{"formula": "hexagonal nickel nitride", "case": "+3% biaxial strain in the (10-10) plane", "xc": "SevenNet-l3i5 (machine-learned potential)", "energy relative to the unstrained cell [meV/atom]": 8.140, "mean in-plane stress, positive in tension [GPa]": 4.721}
{"formula": "IrFe4Ti", "sg": "F-43m", "case": "+1.2% uniaxial strain along [001]", "xc": "rVV10", "energy relative to the unstrained cell [meV/atom]": 1.085, "uniaxial stress, positive in tension [GPa]": 2.260}
{"formula": "SrHOCl", "sg": "P63mc", "case": "+1.5% biaxial strain in the (11-20) plane", "xc": "r2SCAN meta-GGA", "energy relative to the unstrained cell [meV/atom]": 1.432, "mean in-plane stress, positive in tension [GPa]": 0.979}
{"formula": "CoTa", "sg": "Pm-3m", "case": "-3% biaxial strain in the (001) plane", "xc": "PET-OMat-S (machine-learned potential)", "remark": "not the ground state", "energy relative to the unstrained cell [meV/atom]": 12.97, "mean in-plane stress, positive in tension [GPa]": -4.527}
{"formula": "In2Au", "sg": "Fm-3m", "case": "+3.6% shear strain between [001] and [110]", "xc": "r²SCAN+SOC", "remark": "doubtful", "energy relative to the unstrained cell [meV/atom]": 1.697}
{"formula": "HgSb2SeSCl2", "sg": "Cm", "case": "+2% biaxial strain in the (100) plane, other dimensions held", "xc": "r2SCAN meta-GGA", "energy relative to the unstrained cell [meV/atom]": 2.501, "mean in-plane stress, positive in tension [GPa]": 0.766}
{"formula": "NbTiN2", "sg": "P4/mmm", "case": "+0.8% biaxial strain in the (001) plane", "xc": "r2SCAN meta-GGA", "remark": "doubtful", "energy relative to the unstrained cell [meV/atom]": 2.440}
{"formula": "C31H19N3", "sg": "Cc", "case": "-0.5% biaxial strain in the (001) plane", "xc": "PET-OMAD-S+D3(BJ) (machine-learned potential)", "energy relative to the unstrained cell [meV/atom]": -0.029, "mean in-plane stress, positive in tension [GPa]": -0.045}
{"formula": "W6NbTa", "sg": "P4/mmm", "case": "+3% biaxial strain in the (001) plane", "xc": "PET-MAD-S 1.6 (machine-learned potential)", "energy relative to the unstrained cell [meV/atom]": 31.82, "mean in-plane stress, positive in tension [GPa]": 10.02}
{"formula": "AgMg2BaSi", "sg": "I4mm", "case": "+3% biaxial strain in the (001) plane, other dimensions held", "xc": "r2SCAN meta-GGA", "energy relative to the unstrained cell [meV/atom]": 14.06, "mean in-plane stress, positive in tension [GPa]": 2.884}
{"formula": "Sn4S3Te", "sg": "Amm2", "case": "+1.6% biaxial strain in the (100) plane", "xc": "mBEEF", "energy relative to the unstrained cell [meV/atom]": 2.339, "mean in-plane stress, positive in tension [GPa]": 0.858}
{"formula": "W2Mo", "sg": "Cmcm", "case": "+1.6% biaxial strain in the (001) plane", "xc": "r2SCAN meta-GGA", "remark": "doubtful", "energy relative to the unstrained cell [meV/atom]": 12.55}
{"formula": "Zn5MgSe2Te4", "sg": "P3m1", "case": "+2.25% uniaxial strain along [1-100]", "xc": "PET-OMat-S (machine-learned potential)", "energy relative to the unstrained cell [meV/atom]": 2.447, "uniaxial stress, positive in tension [GPa]": 1.218}
{"formula": "dicobalt carbide", "sg": "Pnnm", "case": "-2.25% uniaxial strain along [100], other dimensions held", "xc": "r2SCAN meta-GGA", "energy relative to the unstrained cell [meV/atom]": 5.576, "uniaxial stress, positive in tension [GPa]": -9.148}
{"formula": "SrZnBiF", "sg": "P4/nmm", "case": "+1.5% biaxial strain in the (001) plane", "xc": "Hartree-Fock", "energy relative to the unstrained cell [meV/atom]": 3.673, "mean in-plane stress, positive in tension [GPa]": 1.426}
{"formula": "AgRh3Ir2", "sg": "P3m1", "case": "+1.5% uniaxial strain along [0001]", "xc": "PET-MAD-S 1.6 (machine-learned potential)", "energy relative to the unstrained cell [meV/atom]": 3.178, "uniaxial stress, positive in tension [GPa]": 4.690}